Crystal	System	Functional	Remark	Initial-state contribution to the In 1s binding energy shift from the average over In atoms in the defect-free film [eV]	Defect-induced initial-state shift in the In 1s binding energy of the same atom [eV]
glassy In₂O₃	In atom (neighbours O at 2.05, 2.15, 2.15, 2.16 and 2.33 Å; nearest metal In at 3.16 Å; 2.83 Å from the defect) at an O vacancy (charge +2; the missing O was bonded to 3 In; nearest metals In at 2.5 Å, In at 2.7 Å, In at 2.8 Å, In at 2.9 Å and In at 3.6 Å)	r²SCAN	not checked against measurements; a learned potential made the glass; without the cell's charged background, about 0.2 eV higher per unit of positive charge; with the core hole its sign may differ	0.46	0.42
amorphous mixed oxide of indium, gallium and zinc in the atomic proportions 2:2:1	In atom (bonded to 6 O; 2.55 Å from the defect) at interstitial H (charge +1; as a hydroxyl; nearest metals Ga at 2.5 Å, Ga at 2.5 Å, In at 2.6 Å, Ga at 2.7 Å and In at 3.1 Å)	r²SCAN	not checked against measurements; a learned potential made the glass; without the cell's charged background, about 0.2 eV higher per unit of positive charge; with the core hole its sign may differ	0.39	-0.18
amorphous In-Ga-Zn oxide (In:Ga:Zn = 2:1:2)	In atom (bonded to 5 O; 3.00 Å from the defect) at interstitial H (charge -1; as H on metal; nearest metals In at 1.8 Å, Zn at 1.8 Å, In at 3.0 Å, Zn at 3.1 Å and Zn at 3.2 Å)	r²SCAN	not checked against measurements; a learned potential made the glass; usually not the lowest form at this charge; without the cell's charged background, about 0.2 eV higher per unit of positive charge; with the core hole its sign may differ	0.32	0.12
amorphous mixed oxide of indium, gallium and zinc in the atomic proportions 10:1:1	In atom (bonded to 6 O; 2.63 Å from the defect) at interstitial H (charge -1; as a hydroxyl; nearest metals In at 2.6 Å, In at 2.7 Å, In at 2.7 Å, In at 2.8 Å and In at 2.9 Å)	r²SCAN	not checked against measurements; a learned potential made the glass; it may ionize in a larger cell; metals trap two of the electrons, and in HSE06 such forms are almost never as stable as charge +1; without the cell's charged background, about 0.2 eV higher per unit of positive charge; with the core hole its sign may differ	0.32	0.13
amorphous mixed oxide of indium, gallium and zinc in the atomic proportions 5:1:3	In atom (bonded to 5 O; 3.16 Å from the defect) at interstitial H (charge -1; as a hydroxyl; nearest metals Zn at 2.6 Å, In at 2.6 Å, Zn at 3.0 Å, In at 3.0 Å and In at 3.2 Å)	r²SCAN	not checked against measurements; a learned potential made the glass; it may ionize in a larger cell; metals trap two of the electrons, and in HSE06 such forms are almost never as stable as charge +1; includes a lasting rearrangement of the glass; without the cell's charged background, about 0.2 eV higher per unit of positive charge; with the core hole its sign may differ	-0.33	0.04
amorphous In-Zn-O with In:Zn = 1:1	In atom (bonded to 5 O; 2.73 Å from the defect) at interstitial H (charge +1; as a hydroxyl; nearest metals Zn at 2.4 Å, In at 2.5 Å, Zn at 2.6 Å, In at 2.6 Å and In at 2.7 Å)	r²SCAN	not checked against measurements; a learned potential made the glass; without the cell's charged background, about 0.2 eV higher per unit of positive charge; with the core hole its sign may differ	0.29	-0.02
amorphous mixed oxide of indium, gallium and zinc in the atomic proportions 3:1:2	In atom (bonded to 6 O; 3.47 Å from the defect) at interstitial H (charge -1; as H on metal; nearest metals Zn at 1.8 Å, In at 1.8 Å, Ga at 2.3 Å, Zn at 2.6 Å and In at 3.5 Å)	r²SCAN	not checked against measurements; a learned potential made the glass; usually not the lowest form at this charge; without the cell's charged background, about 0.2 eV higher per unit of positive charge; with the core hole its sign may differ	0.27	0.08
amorphous In-Zn-O with In:Zn = 5:1	In atom (bonded to 5 O and 1 H; to 6 O without the defect; 2.03 Å from the defect) at interstitial H (charge -1; as H on metal; nearest metals In at 1.9 Å, In at 2.0 Å, In at 2.7 Å, In at 2.9 Å and In at 3.4 Å)	r²SCAN	not checked against measurements; a learned potential made the glass; usually not the lowest form at this charge; includes a lasting rearrangement of the glass; without the cell's charged background, about 0.2 eV higher per unit of positive charge; with the core hole its sign may differ	0.63	0.25
melt-quenched amorphous InGaZnO₄ (quench rate 270 K/ps)	In atom (bonded to 6 O; 3.35 Å from the defect) at an O vacancy (charge +2; the missing O was bonded to 1 In and 2 Ga; nearest metals Ga at 1.6 Å, Ga at 2.1 Å, In at 2.3 Å, In at 3.3 Å and Zn at 3.6 Å)	r²SCAN	not checked against measurements; a learned potential made the glass; includes a lasting rearrangement of the glass; without the cell's charged background, about 0.2 eV higher per unit of positive charge; with the core hole its sign may differ	-0.47	-0.19
amorphous mixed oxide of indium, gallium and zinc in the atomic proportions 2:1:3	In atom (bonded to 6 O; 2.15 Å from the defect) at an O vacancy (charge +2; the missing O was bonded to 2 In, 1 Ga and 1 Zn; nearest metals In at 2.2 Å, Ga at 2.3 Å, In at 2.3 Å, Zn at 2.9 Å and Zn at 3.4 Å)	r²SCAN	not checked against measurements; a learned potential made the glass; includes a lasting rearrangement of the glass; without the cell's charged background, about 0.2 eV higher per unit of positive charge; with the core hole its sign may differ	-0.14	-0.34
amorphous In-Ga-Zn oxide (In:Ga:Zn = 4:1:1)	In atom (bonded to 4 O; to 5 O without the defect; 2.38 Å from the defect) at an O vacancy (charge 0; the missing O was bonded to 2 In, 1 Ga and 1 Zn; nearest metals Ga at 1.3 Å, In at 2.0 Å, In at 2.4 Å, Zn at 2.5 Å and In at 3.5 Å)	r²SCAN	not checked against measurements; a learned potential made the glass; with the core hole its sign may differ	0.44	0.34
amorphous mixed oxide of indium, gallium and zinc in the atomic proportions 2:1:1	In atom (bonded to 5 O; to 6 O without the defect; 3.91 Å from the defect) at an O vacancy holding one H (charge +1; as H on metal; the missing O was bonded to 2 Ga and 1 Zn; nearest metals Ga at 1.9 Å, Zn at 1.9 Å, Ga at 2.4 Å, Ga at 2.4 Å and Ga at 3.4 Å)	r²SCAN	not checked against measurements; a learned potential made the glass; without the cell's charged background, about 0.2 eV higher per unit of positive charge; with the core hole its sign may differ	0.23	0.06
amorphous mixed oxide of indium, gallium and zinc in the atomic proportions 5:1:6	In atom (neighbours O at 2.06, 2.10, 2.20 and 2.28 Å; H at 1.80 Å; nearest metal Zn at 2.97 Å; 1.8 Å from the defect) at an O vacancy holding one H (charge +1; as H on metal; the missing O was bonded to 2 In and 2 Zn; nearest metals Zn at 2.0 Å, In at 2.3 Å, Zn at 2.4 Å, In at 2.5 Å and Zn at 2.9 Å)	r²SCAN	not checked against measurements; a learned potential made the glass; without the cell's charged background, about 0.2 eV higher per unit of positive charge; with the core hole its sign may differ	0.29	0.12
amorphous In-Ga-O with In:Ga = 2:1	In atom (bonded to 5 O and 1 H; to 6 O without the defect; 1.97 Å from the defect) at an O vacancy holding one H (charge +1; as H on metal; the missing O was bonded to 2 In and 1 Ga; nearest metals In at 1.9 Å, In at 2.1 Å, Ga at 2.6 Å, Ga at 3.1 Å and Ga at 3.3 Å)	r²SCAN	not checked against measurements; a learned potential made the glass; without the cell's charged background, about 0.2 eV higher per unit of positive charge; with the core hole its sign may differ	-0.17	0.46
amorphous In-Ga-O with In:Ga = 3:1	In atom (bonded to 5 O; to 6 O without the defect; 3.22 Å from the defect) at interstitial H (charge -1; as H on metal; nearest metals In at 1.8 Å, In at 1.9 Å, Ga at 3.1 Å, In at 3.2 Å and In at 3.4 Å)	r²SCAN	not checked against measurements; a learned potential made the glass; usually not the lowest form at this charge; includes a lasting rearrangement of the glass; without the cell's charged background, about 0.2 eV higher per unit of positive charge; with the core hole its sign may differ	0.38	0.11
amorphous mixed oxide of indium, gallium and zinc in the atomic proportions 3:1:1	In atom (bonded to 4 O; 3.91 Å from the defect) at interstitial H (charge -1; as H on metal; nearest metals In at 1.8 Å, In at 2.2 Å, Ga at 2.9 Å, In at 3.0 Å and Zn at 3.7 Å)	r²SCAN	not checked against measurements; a learned potential made the glass; usually not the lowest form at this charge; includes a lasting rearrangement of the glass; without the cell's charged background, about 0.2 eV higher per unit of positive charge; with the core hole its sign may differ	0.00	0.13
amorphous In-Ga-Zn oxide (In:Ga:Zn = 1:3:2)	In atom (bonded to 6 O; to 5 O without the defect; 3.59 Å from the defect) at an O vacancy (charge +2; the missing O was bonded to 2 In, 1 Ga and 1 Zn; nearest metals In at 2.1 Å, Ga at 2.2 Å, Zn at 2.5 Å, Zn at 3.6 Å and In at 3.6 Å)	r²SCAN	not checked against measurements; a learned potential made the glass; without the cell's charged background, about 0.2 eV higher per unit of positive charge; with the core hole its sign may differ	0.30	0.05
amorphous mixed oxide of indium, gallium and zinc in the atomic proportions 1:4:1	In atom (neighbours O at 2.09, 2.17, 2.21, 2.31 and 2.32 Å; H at 1.86 Å; nearest metal Ga at 2.91 Å; 1.86 Å from the defect) at interstitial H (charge -1; as H on metal; nearest metals In at 1.9 Å, In at 2.0 Å, Zn at 2.8 Å, In at 2.9 Å and Ga at 3.2 Å)	r²SCAN	not checked against measurements; a learned potential made the glass; usually not the lowest form at this charge; without the cell's charged background, about 0.2 eV higher per unit of positive charge; with the core hole its sign may differ	0.11	-0.25
amorphous mixed oxide of indium, gallium and zinc in the atomic proportions 1:1:2	In atom (bonded to 5 O; 2.87 Å from the defect) at an O vacancy holding two H (charge +2; as one H on metal and a hydroxyl; the missing O was bonded to 3 In and 1 Zn; nearest metals Zn at 1.9 Å, In at 2.0 Å, In at 2.3 Å, In at 2.9 Å and Zn at 3.7 Å)	r²SCAN	not checked against measurements; a learned potential made the glass; without the cell's charged background, about 0.2 eV higher per unit of positive charge; with the core hole its sign may differ	0.50	0.09
amorphous In-Ga oxide (In:Ga = 1:1)	In atom (bonded to 6 O; 3.87 Å from the defect) at an O vacancy (charge +2; the missing O was bonded to 2 In and 1 Ga; nearest metals Ga at 2.5 Å, In at 2.5 Å, In at 2.6 Å, Ga at 2.7 Å and In at 3.4 Å)	r²SCAN	not checked against measurements; a learned potential made the glass; without the cell's charged background, about 0.2 eV higher per unit of positive charge; with the core hole its sign may differ	0.00	-0.18
amorphous mixed oxide of indium, gallium and zinc in the atomic proportions 4:2:3	In atom (bonded to 5 O; to 6 O without the defect; 2.18 Å from the defect) at an O vacancy holding one H (charge -1; as H on metal; the missing O was bonded to 3 In and 1 Zn; nearest metals In at 1.9 Å, In at 2.2 Å, In at 2.2 Å, In at 2.4 Å and Zn at 2.9 Å)	r²SCAN	not checked against measurements; a learned potential made the glass; it may ionize in a larger cell; metals trap two of the electrons, and in HSE06 such forms are almost never as stable as charge +1; without the cell's charged background, about 0.2 eV higher per unit of positive charge; with the core hole its sign may differ	-0.24	0.31